Simulation summary

When an inhibitor layer of acetylacetone (enol) (bound by Hacac + OH* → C5H7O2* + H2O) on amorphous TiO2 with 4.1 OH/nm² (lateral cell area: 1.46 nm²) is calculated with rev-vdW-DF2//r²SCAN+rVV10 (remark: r2SCAN+rVV10 missed its lab check on layers' densities and losses; one patch of a glass that a learned potential made; sensitive to the site), the saturation uptake per unit area, until sites run out or further molecules gain over 1.0 eV less than the first is 2.0 molecules per nm².
We ran rev-vdW-DF2//r²SCAN+rVV10 on an inhibitor layer of FC6H4NH2 (bound by FC6H4NH2 → C6H5NF* + H*, opening a bond of the surface) on SiOCH, modeled as methylated amorphous SiO2 with 2.8 Si-CH3 and 1.4 OH per nm² (lateral cell area: 1.45 nm²) (remark: r2SCAN+rVV10 missed its lab check on layers' densities and losses; one patch of a glass that a learned potential made; the slab may have a lower form; this layer may not form) and found that its saturation uptake per unit area, until sites run out or further molecules gain over 0.7 eV less than the first is 3.4 molecules per nm².
When an inhibitor layer of tris(dimethylamino)(methyl)silane (bound by SiMe(NMe2)3 → SiC7H20N3* + ½ H2) on bare Cu(111) (1.48 nm² cell) is calculated with r²SCAN+rVV10 (remark: this method missed its lab check on layers' densities and losses; the full layer is unfavourable at 200 °C and 100 Pa; this layer may not form), the saturation uptake per unit area, until sites run out or further molecules gain over 0.5 eV less than the first is 2.0 molecules per nm².
We ran rev-vdW-DF2//r²SCAN+rVV10 on an inhibitor layer of trimethoxy(propyl)silane (bound by Si(nPr)(OMe)3 + H* → SiC5H13O2* + CH4O) on amorphous HfO2 with 6.7 OH/nm² (lateral cell area: 1.19 nm²) (remark: r2SCAN+rVV10 missed its lab check on layers' densities and losses; one patch of a glass that a learned potential made) and found that its saturation uptake per unit area, until sites run out or further molecules gain over 0.6 eV less than the first is 2.5 molecules per nm².
When an inhibitor layer of chlorotrimethylsilane (bound by SiMe3Cl → SiC3H8Cl* + ½ H2) on clean Ru(0001) surface (lateral cell area: 1.57 nm²) is calculated with r²SCAN+rVV10 (remark: this method missed its lab check on layers' densities and losses; a denser layer of further products may form; a molecule has in effect broken; another form might fill its gaps), the saturation uptake per unit area, until sites run out or further molecules gain over 0.7 eV less than the first is 1.9 molecules per nm².
When an inhibitor layer of phenylphosphonic acid (bound by PhPO3H2 → PC6H6O3* + ½ H2) on clean W(110) surface (lateral cell area: 1.48 nm²) is calculated with optB88-vdW//r²SCAN+rVV10 (remark: r2SCAN+rVV10 missed its lab check on layers' densities and losses), the saturation uptake per unit area, until sites run out or further molecules gain over 2.0 eV less than the first is 2.0 molecules per nm².
We ran RPBE//r²SCAN+rVV10 on an inhibitor layer of FC6H4NH2 (bound by FC6H4NH2 → C6H5NF* + ½ H2) on clean Mo(110) surface (lateral cell area: 1.54 nm²) (remark: r2SCAN+rVV10 missed its lab check on layers' densities and losses; the full layer is bonded otherwise than a lone molecule) and found that its saturation uptake per unit area, until sites run out or further molecules gain over 2.0 eV less than the first is 3.3 molecules per nm².
When an inhibitor layer of (diethylamino)trimethylsilane (bound by SiMe3(NEt2) + H* → SiC3H9* + C4H11N) on amorphous Al2O3 with 7.2 OH per nm² (1.11 nm² cell) is calculated with r²SCAN+rVV10 (remark: this method missed its lab check on layers' densities and losses; one patch of a glass that a learned potential made; the slab has a lower form; this layer may not form), the saturation uptake per unit area, until sites run out or further molecules gain over 0.5 eV less than the first is 2.7 molecules per nm².
When an inhibitor layer of pyrrole (bound by pyrrole → C4H4N* + ½ H2) on clean TiN(100) (lateral cell area: 1.78 nm²) is calculated with rev-vdW-DF2//r²SCAN+rVV10 (remark: r2SCAN+rVV10 missed its lab check on layers' densities and losses), the saturation uptake per unit area, until sites run out or further molecules gain over 0.7 eV less than the first is 3.9 molecules per nm².
We ran rev-vdW-DF2//r²SCAN+rVV10 on an inhibitor layer of ethanol (bound by EtOH → C2H5O* + H*, opening a bond of the surface) on dimerized Si(100)-(2×1) surface saturated with one H atom per dimer atom (lateral cell area: 1.18 nm²) (remark: r2SCAN+rVV10 missed its lab check on layers' densities and losses; this layer may not form) and found that its saturation uptake per unit area, until sites run out or further molecules gain over 0.5 eV less than the first is 3.4 molecules per nm².
We ran r²SCAN+rVV10 on an inhibitor layer of imidazole (bound by imidazole → C3H3N2* + H*, opening a bond of the surface) on amorphous Si3N4 with 4.3×10¹⁴ cm⁻² NH2 and 4.3×10¹⁴ cm⁻² NH (lateral cell area: 1.16 nm²) (remark: this method missed its lab check on layers' densities and losses; one more molecule would fit; one patch of a glass that a learned potential made; sensitive to the site; the slab has a lower form; this layer may not form) and found that its saturation uptake per unit area, until sites run out or further molecules gain over 0.7 eV less than the first is 1.7 molecules per nm².